DFT results

At the RPBE//rev-vdW-DF2 level, Rh(100) slab carrying adsorbed Rh(cyclo[C(CHCH₃)CHCHCHCH]) (remark: the same calculation in rev-vdW-DF2 missed its lab check; an adsorbate's ring lies on the surface, and has nearly left its metal) shows a ΔEf (vs. Rh(s), CH₄(g), H₂(g)) of 7.74 eV.
At the RPBE//rev-vdW-DF2 level, adsorbed SiHI₂ on the mixed Ru/Si-terminated (110) surface of CsCl-type RuSi with a precoverage of 5.1 I atoms per nm² (0.97 nm² of surface per periodic cell) (remark: the same calculation in rev-vdW-DF2 missed its lab check on clean surfaces) shows a formation energy referenced to gas-phase HI, SiH₄ and H₂ of -0.22 eV and a change in adsorption energy relative to the clean surface (positive = weaker binding) of 1.93 eV.
At the r2SCAN+rVV10//rev-vdW-DF2 level, Ir(CH2CHCHCH2)Cp adsorbed on Ir(111) precovered with 1.9 (Cp) per nm² (1.61 nm² of surface per periodic cell) (remark: the same calculation in rev-vdW-DF2 missed its lab check on clean surfaces; the layer has a lower arrangement that the search missed) shows a formation energy (against Ir(CH2CHCHCH2)Cp(g)) of -1.11 eV.
According to HISS, oxygen interstitial close to the amorphous Al₂O₃/amorphous InGaZnO₄ interface (host a-InGaZnO₄, depth from interface 1: 4.4 Å, bonded neighbors: 2 O at q = +2, 2 Ga and 1 Zn at q = -2, Fermi level: VBM of a-InGaZnO₄, reservoir: O₂ molecules) (remark: one site in one model; the defect moves or rebonds away from this site; not converged with the cell's size; not checked against measurements) has an E_f (q = -1) of 3.05 eV.
At the HISS level, a near-interface O interstitial at Al₂O₃ on GaN(0001) (5.4 Å into the GaN from interface 2, the N face, (000-1), of GaN against Al2O3, bonded to 4 Ga at charge +2, bonded to 2 Ga + 1 N at charge 0, Fermi level at the VBM of GaN, against O2 molecules) (remark: one site in one model; not checked against measurements) shows an E_f (q = 0) of 1.75 eV.
According to rev-vdW-DF2, SiH₃SiH₂SiH₂ on Si-terminated tetragonal WSi₂(112) with 4.8 CH₃ nm⁻² preadsorbed (1.24 nm² of surface per periodic cell) (remark: this method missed its lab check on clean surfaces) has a formation energy ΔEf with respect to gaseous SiH₄ and H₂ of 0.14 eV and a change in adsorption energy relative to the clean surface (positive = weaker binding) of 1.21 eV.
At the rev-vdW-DF2 level, adsorbed CH₂CHCH₂ on the Ni-terminated δ-phase Ni₂Si(100) slab (lattice parameters b < a < c) with a preadsorbed SiCl coverage of 5.7 nm⁻² (1.05 nm² of surface per periodic cell) (remark: this method missed its lab check on clean surfaces; the layer rearranges into a higher form than its reference, and a lower one may exist) shows a formation energy ΔEf with respect to gaseous CH₄ and H₂ of 2.42 eV and a change in adsorption energy relative to the clean surface (positive = weaker binding) of 0.47 eV.
According to r²SCAN, H_i close to the Si(001)–Si₄O₅N₂ boundary (0.0 Å from interface 1 on the amorphous Si₄O₅N₂ side, Fermi level at the Si VBM, H₂ molecules as reference, 1 Si neighbours (q = +1), 1 Si neighbours (q = -1)) (remark: one site in one model; includes a wider rearrangement of the stack; its rebonding leaves an atom further out short of a bond; not checked against measurements) has an E_f (q = 0) of 0.23 eV.
At the optB88-vdW//rev-vdW-DF2 level, cyclo[CH2CH2CHCHCH] adsorbed on Al-terminated D023-ZrAl3(110) (remark: the same calculation in rev-vdW-DF2 missed its lab check) shows a formation energy ΔEf with respect to gaseous CH₄ and H₂ of 4.20 eV.
According to r²SCAN, V_O near the HfSiO₄/Si(001) interface (2.9 Å into the amorphous HfSiO4 from interface 2, the lower (001) face of Si against HfSiO4, at a site bonded to 3 Hf, Fermi level at the VBM of Si, against O2 molecules) (remark: one site in one model; includes a wider rearrangement of the stack; not converged with the cell's size; a lower structure may be missing; not checked against measurements) has an E_f (q = +2) of 4.62 eV.
At the HISS level, a V_Si defect in the near-interface region of SiO₂-on-Si₀.₅Ge₀.₅(001) with Si₀.₅Ge₀.₅ pseudomorphically strained to Si (4.9 Å deep on the Si₀.₅Ge₀.₅ side of interface 1, 2 Ge + 2 Si nearest neighbours, EF = E_VBM(Si₀.₅Ge₀.₅), referenced to elemental Si) (remark: one site in one model; a nearby site is lower; a lower state of another sort isn't counted; a broken-symmetry spin state; not checked against measurements) shows an E_f (q = 0) of 3.79 eV.
At the HSE level, chlorine interstitial (Cl_i) in a-In-Ga-Zn-O with In:Ga:Zn = 2:1:1 (mean across sites, EF at CBM, reservoir ½Cl₂) (remark: a learned potential made the glass; not checked against measurements) shows an E_f (q = -1) of -0.83 eV.